Calculated properties

| Formula | Symmetry | Case | Functional | Electronic density of states near the Fermi level (within about 0.4 eV) [states/eV per atom] |
|---|---|---|---|---|
| VRuCoSi3 | R3m | neutral V interstitial, 24-atom cell | r2SCAN | 0.451 |